Simulation summary

[r²SCAN] GaP [R-3m], -0.5% (11-20) biaxial strain: static k value = 12; vs lab value: unstrained GaP (cubic, F-43m): static permittivity 11.1